* free-standing HfO2 slab (parent phase: polar orthorhombic Pca21, orientation: (011), cation layers: 8), polar axis c, with 2 H2O taken up on each face per 37 Å² cell: LDA on r2SCAN+rVV10 geometries (remark: not checked against measurements) ΔE_bulk of the parent phase relative to the m-phase (P21/c) 48.6 meV per cation
* cubic molybdenum (Im-3m), substitutional Al-Al pair on Mo sites, 108-site supercell, 3.15 Å apart, on lattice sites 3.15 Å apart, sharing 4 host neighbours: r2SCAN meta-GGA excess relaxation volume of the pair over the two separated defects combined 0.3 Å3, maximum displacement d_max of the host atoms 0.05 Å, net Bader charge of aluminum 1.02 e, minimum Al-Mo distance 2.76 Å, off-center displacement of Al 0.00 Å
* a-InGaO (In:Ga = 3:1), H atom (neighbours In at 1.78 Å (which has 5 O), In at 2.36 Å (5 O); nearest O at 2.54 and 2.67 Å) at an O vacancy holding one H (charge -1; as H on metal; the missing O was bonded to 3 In and 1 Ga; nearest metals Ga at 1.3 Å, In at 1.7 Å, In at 2.6 Å, In at 2.6 Å and In at 3.7 Å): r2SCAN meta-GGA (remark: such values missed their lab check, which had only other elements; a learned potential made the glass; metals trap two of the electrons, and in HSE06 such forms are almost never as stable as charge +1) C_Q (e²qQ/h) of ²H 0.056 MHz, asymmetry parameter of the nuclear quadrupole interaction 0.09
* gas-phase reaction ZnH(hmds) → Zn + SiMe3(NHSiMe3), hmds: bis(trimethylsilyl)amido: r2SCAN-D4//PBE0-D3(BJ) (remark: not checked against measurements) heat of reaction at 298 K (ΔH, negative if exothermic) 50.1 kJ/mol
* otherwise clean silicon (001)-(2×1) surface, reaction SiH2Cl* → SiHCl* + H* (decomposition of an adsorbed fragment; the group's H moves to a surface Si atom that is three or more bonds from its site, and its Si atom bonds to a surface Si atom that is two bonds from its site) at the two atoms of one dimer (Si-SiH2Cl and Si-Cl), 2.36 nm² cell: rev-vdW-DF2//r2SCAN+rVV10 (remark: not checked against measurements; a bare dimer is flat rather than buckled in some state) energy change of the reaction -0.32 eV, E_rxn to the product, at the best site located -0.76 eV
* (101)-oriented α-cristobalite SiO2 with a single-silanol surface concentration of 4.9 × 10¹⁴ cm⁻², C atom (in a molecule with no bond to the surface; bonded to H, O and 2 C) of intact adsorbed iPrOH, coverage 0.61 per nm²: PBEsol ΔSCF on r2SCAN+rVV10 geometries (remark: not checked against measurements) core-level C 1s binding-energy shift (relative to C bonded to H, O and 2 C in gaseous iPrOH) 0.23 eV
* bare TiN(100) versus amorphous Al2O3 with 7.2 OH per nm², initial uptake of bis(cyclopentadienyl)dihydridomolybdenum after the inhibitor acetic acid (100 Pa; a full layer wherever it stays), precursor at 10 Pa: transition-state theory on optB88-vdW//r2SCAN+rVV10 (no better than guessing on published processes) (remark: r2SCAN+rVV10 missed its lab check on sticking probabilities; first steps on ideal surfaces, not a film's selectivity; one patch of a glass that a learned potential made; the limits are for a further step that takes 1 s or no time; the slab has a lower form; this approach missed its lab check on selectivity; uptake on Al2O3 is rough; uptake on TiN(100) is rough) lower limit of log10(uptake rate on TiN(100) / uptake rate on Al2O3) at 250 °C -2.8, lower limit of log10(uptake rate on TiN(100) / uptake rate on Al2O3) at 350 °C -4.6, upper limit of log10 of the uptake rate on TiN(100) over that on Al2O3 at 250 °C -0.7, upper limit of log10 of the uptake rate on TiN(100) over that on Al2O3 at 350 °C 1.0
* reaction WCl2Br3(g) → WCl2Br2(g) + Br(g): r2SCAN-D4//ωB97X-D3(BJ) (remark: not checked against measurements) bond dissociation energy (BDE) at 0 K 2.25 eV
* gas-phase dissociative ionization e⁻ + SiPh(OMe) → SiPh + OCH3⁺ (rearranged) + 2 e⁻: B2GP-PLYP-D3(BJ)//ωB97X-D3(BJ) (remark: not checked against measurements) minimum energy thermochemically required for the reaction at 0 K 11.83 eV
* β-Si3N4(0001) with 6.0 NH2 and 6.0 NH per nm², reaction N-SiH2(NEt2)* + N → N-SiH(NEt2)* + NH (hydrogen abstraction by a radical; following N-H* + SiH2(NEt2)2 → N-SiH2(NEt2)* + HNEt2; the grafted Si is bonded to one NH of the surface), 1.50 nm² cell: r2SCAN+rVV10 energy of the slab's highest occupied state with respect to vacuum prior to reaction -4.36 eV, pre-reaction slab LUMO (vs. vacuum) -0.60 eV, change in outward electric dipole moment per cell on forming the activated complex from the unreacted surface -0.03 e Å
* the reaction CH2C* → CH2* + C* on Al/Ir-terminated IrAl(110): rev-vdW-DF2 (remark: not checked against measurements) reaction energy for separately adsorbed reactants and products 1.11 eV
* dissociation of adsorbed SiH2Cl into adsorbed SiHCl and H on Ni(111): rev-vdW-DF2 (remark: not checked against measurements) reaction energy for separately adsorbed reactants and products -0.12 eV
* rocksalt magnesium oxide, N substituting for O (NO), in its lowest form at each charge: HSE06 hybrid DFT (remark: not checked against measurements) defect relaxation volume for q = 0 3.1 Å3
* Ru(CH3C(O)CHC(CH2)O)(acac)2 adsorbed on Ru(10-11), acac: acetylacetonate: r2SCAN+rVV10//rev-vdW-DF2 (remark: the same calculation in rev-vdW-DF2 missed its lab check; close to its periodic image, so may depend on the cell's size) formation energy relative to Ru(s), CH4(g), H2O(g) and H2(g) 12.51 eV
* cubic aluminum (Fm-3m), unsupported nanowire of diameter 0.46 nm with its axis along [110], made, 3 atoms per repeat, 300 K, current along the wire: r2SCAN meta-GGA (remark: not checked against measurements) ballistic conductance Gb with EF shifted by -0.2 eV 4.91 G₀, ballistic conductance Gb with EF shifted by -0.1 eV 4.74 G₀, ballistic conductance Gb with EF shifted by +0.1 eV 4.07 G₀, ballistic conductance Gb with EF shifted by +0.2 eV 3.29 G₀
* isolated neutral Sn–Ba atom pair, lowest electronic state found, relative to the separate atoms: scalar-relativistic Hartree-Fock (remark: not checked against measurements) pair potential V(r) at r = 0.8 Å 788.7 eV, pair potential V(r) at r = 0.9 Å 503.0 eV, pair potential V(r) at r = 1 Å 324.6 eV, pair potential V(r) at r = 1.1 Å 214.7 eV, pair potential V(r) at r = 1.2 Å 146.4 eV, pair potential V(r) at r = 1.3 Å 102.3 eV
* gaseous In(allyl)Me2, name: (allyl)dimethylindium: CCSD(T)//ωB97X-D3(BJ) (remark: not checked against measurements) ionization energy without geometry relaxation 8.10 eV, AIE 7.15 eV, adiabatic electron affinity (rearranged anion) 0.51 eV, vertical detachment energy of the isomerized anion 1.16 eV
* Hf3≡O• dangling bond near the a-HfO2/1L MoS2 interface, 1.5 Å into the amorphous HfO2 from interface 2: r2SCAN+rVV10 (remark: one site in one model; a metastable level in HSE06; the defect moves or rebonds away from this site; the same calculation in HSE06 missed its lab check) (+1/0) charge transition level above the VBM of monolayer MoS2 0.23 eV
* a-InZnO (In:Zn = 1:3), O atom (bonded to 1 In and 3 Zn; 3.60 Å from the defect) at an O vacancy holding one H (charge -1; as H on metal; the missing O was bonded to 1 In and 3 Zn; nearest metals Zn at 1.5 Å, Zn at 2.0 Å, Zn at 2.1 Å, In at 2.1 Å and In at 3.5 Å): r2SCAN meta-GGA (remark: not checked against measurements; a learned potential made the glass; it may ionize in a larger cell; metals trap two of the electrons, and in HSE06 such forms are almost never as stable as charge +1; without the cell's charged background, about 0.2 eV higher per unit of positive charge; with the core hole its sign may differ) initial-state chemical shift of the O 1s binding energy from its mean in the defect-free film 0.14 eV, defect-induced initial-state shift in the O 1s binding energy of the same atom 0.04 eV
* amorphous HfO2 capacitor with TaN(001) electrodes and 4.8 excess O atoms per nm², interstitial O (2.2 Å into the amorphous HfO2 from the electrode's outer plane; nearest its centre are O at 0.0 Å, Ta at 2.0 Å and Hf at 2.0 Å) in a stack: PBEsol on r2SCAN geometries (remark: atoms' shifts narrowly missed their lab check; one small model of the interface; the stack has a lower, rebuilt form) initial-state Ta 4f XPS shift produced by the defect at a single atomic site 2.0 Å from its center 0.06 eV, initial-state Hf 4f XPS shift produced by the defect at a single atomic site 2.0 Å from its center -0.50 eV, initial-state Hf 4f XPS shift produced by the defect at a single atomic site 2.2 Å from its center 0.32 eV, initial-state O 1s XPS shift produced by the defect at a single atomic site 2.3 Å from its center 0.23 eV, initial-state O 1s XPS shift produced by the defect at a single atomic site 2.4 Å from its center -0.26 eV, change in O 1s binding energy on introducing the defect (initial-state model, 2-atom average at 2.5 Å from the defect centre) -0.26 eV
* Σ29 (423)[11-2] symmetric tilt grain boundary in bcc Ta: RPBE (remark: the same calculation in r2SCAN missed its lab check) interfacial energy of the grain boundary 1.251 J/m²
* gas-phase dissociative electron attachment e⁻ + MgCl(SMe) → Mg(SMe) + Cl⁻: ωB97M-V//ωB97X-D3(BJ) (remark: not checked against measurements) minimum energy thermochemically required for the reaction at 0 K 1.25 eV
* N on O's site in amorphous Ga-Zn oxide (Ga:Zn = 1:1), at an O site originally bonded to Ga at 1.84 Å, Ga at 1.86 Å, Zn at 1.94 Å, Fermi level at the conduction band minimum, against ½N2 and ½O2: r2SCAN meta-GGA (remark: a learned potential made the glass; not checked against measurements, and a related check on crystals missed; one site in one model) defect formation energy, q = +1 5.72 eV, defect formation energy, q = -1 4.01 eV
* cubic nickel disilicide (Fm-3m), freestanding 0.62 nm thick membrane with (111) surface orientation, made, 6 atomic layers, both faces Si-terminated and cut 0.78 Å above the next Ni layer: PBEsol on rescaled r2SCAN geometries (remark: a slightly lower magnetic state may exist) DOS at EF 0.713 states/(eV atom)
* alpha-alumina, Sb substituting for Al (SbAl), charge +1, spin 1/2, about C3 symmetry: r2SCAN on HSE06 geometries (remark: this charge is never the stable one) integrated spin density summed over all Al sites 0.00 electrons, integrated spin density summed over all O sites 0.66 electrons, integrated spin density summed over all Sb sites 0.34 electrons
* amorphous In-Ga-Zn-O (In:Ga:Zn = 1:1:2), Zn atom (bonded to 4 O; 2.94 Å from the defect) at an O vacancy holding one H (charge +1; as H on metal; the missing O was bonded to 1 In and 2 Zn; nearest metals Zn at 1.8 Å, In at 2.0 Å, Zn at 2.8 Å, Zn at 2.9 Å and Zn at 3.0 Å): r2SCAN meta-GGA (remark: such values missed their lab check; a learned potential made the glass) C_Q(⁶⁷Zn) -20.1 MHz, asymmetry parameter of the nuclear quadrupole interaction 0.44
* a-InGaZnO4 obtained at a quenching rate of 3 K ps⁻¹, In atom (with a share of the trapped electrons; neighbours O at 2.10, 2.10, 2.14, 2.29 and 2.32 Å; nearest metal Ga at 2.99 Å; 2.0 Å from the defect) at an O vacancy (charge 0; the missing O was bonded to 3 In and 1 Zn; nearest metals In at 1.4 Å, In at 2.0 Å, In at 2.7 Å, Zn at 2.7 Å and Ga at 3.1 Å): r2SCAN ΔSCF (remark: not checked against measurements; a learned potential made the glass; it may ionize in a larger cell) core-electron binding energy shift ΔCEBE of In 3d from the In mean in the defect-free film -0.76 eV
* cubic trinickel silicide (Pm-3m), F bound to the Si vacancy, F next to 12 Ni: RPBE on rescaled r2SCAN geometries (remark: not checked against measurements) vacancy trapping energy of interstitial fluorine neglecting zero-point energy (positive when trapping is favorable) 2.68 eV
* a free-standing (110) film of 8 cation layers cut from polar orthorhombic (Pca21) ZrO2, polar axis c, at -1.5% biaxial strain, bare: HSE06 on r2SCAN+rVV10 geometries (remark: not checked against measurements; the k-mesh can miss a band edge) ionisation energy (mean of both faces) 6.34 eV, electron affinity averaged over both surfaces 1.37 eV, theoretical E_gap (counting any surface states) 4.97 eV
* aqueous conversion of [Ga(CHN4)(H2O)5]²⁺ (octahedral, singlet, ligand bound by 1 ring N) to [Ga(CH2N4)(OH)(H2O)4]²⁺ (octahedral, singlet, ligand bound by 1 ring N, protonated at ring N), balanced by liquid water; ligand, in any protonation state: tetrazolate: r2SCAN-D4/SMD//B3LYP-D4 with no outer waters (remark: not checked against measurements) standard-state Gibbs free energy change (25 °C) -1.0 kJ/mol
* an intermediate of the gas-phase ligand exchange Ti(N(CH3)2)4 + SiH2Cl2 → Ti(N(CH3)2)3Cl + SiH2ClN(CH3)2, singlet, with both the old and the new bonds, off the path: PBE0-D3(BJ)//ωB97X-D3(BJ) (remark: not checked against measurements) H(298 K) − ΣH(free reactants, 298 K) -27.7 kJ/mol
* (10-14) MgCl2 surface, reaction Mg(OiPr)* + Cl* + iPrOH(g) → Mg(OiPr)2* + HCl(g) at a top Mg atom (originally bonded to 5 Cl), 1.56 nm² cell: r2SCAN+rVV10 (remark: not checked against measurements) reaction energy ΔE for taking up the ligand 0.35 eV